Calculated properties

gaseous ClF⁺, doublet, cation of: chlorine monofluoride by ωB97X-D3(BJ) → distance between the chlorine and fluorine atoms 1.525 angstrom